{"formula": "tetragonal CoCuNNi2", "sg": "P4/mmm", "xc": "DFT-r2SCAN", "Ni quadrupolar coupling constant CQ (absolute value) [MHz]": 10.8, "frequency of the uppermost Ni NQR line [MHz]": 6.21, "Vzz at the Cu nucleus [×10²¹ V/m²]": -1.83, "(Vxx − Vyy)/Vzz at the Cu site": 0.00, "Cu quadrupolar coupling constant CQ (absolute value) [MHz]": 9.73, "frequency of the uppermost Cu NQR line [MHz]": 4.86}
{"formula": "orthorhombic CaCu2Ga5", "sg": "Immm", "xc": "DFT-r2SCAN", "interband part of Im ε(ω) at a photon energy of 3 eV": 13, "interband part of Im ε(ω) at a photon energy of 5 eV": 5.2}
{"formula": "Y5Mg4Zr", "sg": "P4/mmm", "xc": "DFT-r2SCAN", "μ0M [T]": 0.031, "spin polarization at EF [%]": 10}
{"formula": "C10H28N32O8", "sg": "P-1", "xc": "r2SCAN+rVV10", "mh* (2° from a) [m_0]": 6.6, "hole effective mass at 21° from the normal to the ac plane [m_0]": 19}